Calculated properties

| formula | symmetry | case | theory | nearest O–Mo separation [Å] |
|---|---|---|---|---|
| Mo | Im-3m, no. 229 | interstitial O paired with Cl substituting for Mo, 108-site supercell, 4.08 Å apart, sharing 1 host neighbour, O beside 5 Mo | DFT (r2SCAN) | 1.95 |